First-principles data

At the PBE level, a neutral I vacancy in Li2ClI in R-3m (28-atom cell) shows a mean outward shift of the defect site's first shell of neighbours of -0.397 Å and a largest shift of a host atom of 0.399 Å.
At the PBE level, the point defect V_Mg^0 in CdMgZn2Se4 in P-42m (32-atom simulation cell) shows a mean outward shift of the defect site's first shell of neighbours of -0.133 Å and a largest shift of a host atom of 0.173 Å.
At the PBEsol level, the point defect V_N^0 (next to 4 Al) in GaAlN2 in P3m1 (32-atom simulation cell, +1.6% equibiaxial strain parallel to (0001)) shows a mean outward shift of the defect site's first shell of neighbours of -0.018 Å and a largest shift of a host atom of 0.093 Å.
At the PBE level, the point defect V_F^0 in LiBaGaF6 in P312 (27-atom simulation cell) shows a mean outward shift of the defect site's first shell of neighbours of 0.096 Å and a largest shift of a host atom of 0.323 Å.
At the PBEsol level, a neutral Mo vacancy (site 2 of 2) in WMo3N4 in P-3m1 (32-atom cell) shows a mean outward shift of the defect site's first shell of neighbours of 0.001 Å and a largest shift of a host atom of 0.093 Å.
At the PBE level, the point defect V_Cd^0 in Cd3Zn3TeS2Se3 in P31m (36-atom simulation cell) shows a mean outward shift of the defect site's first shell of neighbours of -0.202 Å and a largest shift of a host atom of 0.408 Å.
At the PBEsol level, the point defect V_Si^0 (site 1 of 4) in SnSi4C5 in Cm (30-atom simulation cell) shows a mean outward shift of the defect site's first shell of neighbours of 0.185 Å and a largest shift of a host atom of 0.245 Å.
According to PBE+D3(BJ), a neutral S vacancy in WSSe in P-6m2 (24-atom cell) has a mean outward shift of the defect site's first shell of neighbours of -0.039 Å and a largest shift of a host atom of 0.044 Å.
According to PBE, the point defect Al_Ga^0 in Li2GaAlTe4 in I-4 (32-atom simulation cell) has a mean outward shift of the defect site's first shell of neighbours of -0.015 Å and a largest shift of a host atom of 0.018 Å.
According to PBEsol, a neutral Ta vacancy (site 2 of 2) in TiTaNbO6 in C2/m (36-atom cell) has a mean outward shift of the defect site's first shell of neighbours of 0.201 Å and a largest shift of a host atom of 0.321 Å.
According to LDA, the point defect Zr_Pt^0 in ZrPtSi2 in Pmma (32-atom simulation cell) has a mean outward shift of the defect site's first shell of neighbours of 0.212 Å and a largest shift of a host atom of 0.969 Å.
According to PBEsol, the point defect V_W^0 in tungsten(VI) oxide in P4/mmm (32-atom simulation cell, -0.5% equibiaxial strain parallel to (001)) has a mean outward shift of the defect site's first shell of neighbours of -0.059 Å and a largest shift of a host atom of 0.212 Å.
According to r²SCAN, a neutral Mo vacancy (site 2 of 2) in TaWMo2P4 in Amm2 (24-atom cell) has a mean outward shift of the defect site's first shell of neighbours of -0.036 Å and a largest shift of a host atom of 0.062 Å.
According to PBEsol, the point defect V_In^0 in alpha-copper indium diselenide (32-atom simulation cell) has a mean outward shift of the defect site's first shell of neighbours of -0.199 Å and a largest shift of a host atom of 0.214 Å.
At the rev-vdW-DF2 level, the point defect I_Ge^0 in GeBrI in P3m1 (27-atom simulation cell) shows a mean outward shift of the defect site's first shell of neighbours of 0.351 Å and a largest shift of a host atom of 0.472 Å.
According to PBEsol, the point defect V_S^0 in lead(IV) sulfide in I4/mcm (24-atom simulation cell) has a mean outward shift of the defect site's first shell of neighbours of -0.167 Å and a largest shift of a host atom of 0.192 Å.
At the PBE level, the point defect In_As^0 in InGaPAs in R3m ((0001) biaxial strain ε = -0.75% (indexed on the ordered crystal's axes), 28 atoms per cell) shows a mean outward shift of the defect site's first shell of neighbours of 0.122 Å and a largest shift of a host atom of 0.138 Å.
At the PBEsol level, a neutral P vacancy (site 1 of 2) in Fe2P in P-62m (27-atom cell) shows a mean outward shift of the defect site's first shell of neighbours of -0.042 Å and a largest shift of a host atom of 0.651 Å.
According to LDA, the point defect V_Ge^0 in Co4GeSi3 in R3 (32-atom simulation cell) has a mean outward shift of the defect site's first shell of neighbours of -0.046 Å and a largest shift of a host atom of 0.113 Å.
At the PBEsol level, a neutral W vacancy (next to 8 W) in NbW3 in P4/mmm (32-atom cell) shows a mean outward shift of the defect site's first shell of neighbours of -0.021 Å and a largest shift of a host atom of 0.022 Å.
At the r²SCAN level, a neutral Ge vacancy in Cd2SiGeAs4 in I-4 (32-atom cell) shows a mean outward shift of the defect site's first shell of neighbours of -0.574 Å and a largest shift of a host atom of 0.658 Å.
At the r²SCAN level, the point defect V_O^0 (4-fold site) in sodium metasilicate in Cm (36-atom simulation cell) shows a mean outward shift of the defect site's first shell of neighbours of -0.230 Å and a largest shift of a host atom of 0.295 Å.
At the PBEsol level, the point defect V_N^0 (site 2 of 2) in beta-germanium nitride (28-atom simulation cell) shows a mean outward shift of the defect site's first shell of neighbours of -0.091 Å and a largest shift of a host atom of 0.112 Å.
At the PBEsol level, the point defect V_Tl^0 in thallium bismuth selenide in R-3m ((0001) biaxial strain ε = +1.2% (indexed on the ordered crystal's axes), 28 atoms per cell) shows a mean outward shift of the defect site's first shell of neighbours of 0.016 Å and a largest shift of a host atom of 0.059 Å.